{"compound": "Mo-Pb compound MoPb2", "space_group": "P6422, No. 181", "system": "-2.25% strain along [1-100], no Poisson relaxation", "method": "DFT-PBEsol", "calculated E_gap [eV]": 0.00}
{"compound": "MoNbCN", "space_group": "P4/mmm", "method": "DFT-PBE", "cell volume per atom [Å^3/atom]": 10.6}
{"compound": "TiWNi2Si4 (titanium tungsten nickel silicide)", "space_group": "P2/m, No. 10", "system": "under 4 GPa pressure", "method": "PET-OMat-S (machine-learned potential)", "cell volume per atom [Å^3/atom]": 13.0}
{"compound": "Na4Fe3ZnF12", "space_group": "Im-3m", "method": "PBE+U", "a-axis lattice constant [Å]": 8.211}
{"compound": "Ru-Al compound RuAl", "space_group": "P-6m2, No. 187", "system": "in the unit cell of RuIr", "method": "DFT-PBEsol", "remark": "without LO-TO splitting", "maximum zone-center phonon frequency (no LO-TO splitting) [1/cm]": 313}
{"compound": "ZrSiC2", "space_group": "P3m1, No. 156", "method": "DFT-r2SCAN", "cell volume per atom [Å^3/atom]": 13.3}
{"compound": "Hf2TiO6 (hafnium titanium oxide)", "space_group": "I4/mmm, No. 139", "system": "under 8 GPa pressure", "method": "SCAN", "calculated E_gap [eV]": 1.90}
{"compound": "AuAgI2 (gold silver iodide)", "space_group": "R3m, No. 160", "method": "PET-OMat-S (machine-learned potential)", "Voigt–Reuss–Hill shear modulus [GPa]": 6.21, "polycrystalline Young's modulus (Hill) [GPa]": 17.46, "C11 [GPa]": 43.19, "C12 [GPa]": 28.24, "C13 [GPa]": 22.63, "C33 [GPa]": 42.99}